Simulation summary

| Crystal | Space group | System | Method | Remark | Mean nearest-neighbour (NN) spacing [Å] | Separation of the film's two opposite outermost atomic planes [Å] | Shortest interatomic distance d_min [Å] |
|---|---|---|---|---|---|---|---|
| BaSnS3 | Pnma | (001) surface, 21.8 Å film | DFT-HSE06 | - | 2.637 | 20.63 | 2.407 |
| CoFe3Mn3 | No. 160 | (11-20)-oriented surface, film thickness 4.9 Å | DFT-PBEsol | not the ground state; doubtful | 2.315 | 3.890 | 2.238 |